Q: What does DD-PBE0 on HSE06 geometries give for Nb_{i} in c-Si (charge 0, spin 1/2, about C3v symmetry, nucleus: Si with 4 Si at 2.35 to 2.36 Å, 6.09 Å from the atom with the most spin, mean of 6 alike) (remark: sensitive to the k-mesh)?
A: The Voronoi spin population of the atom is 0.005 electrons.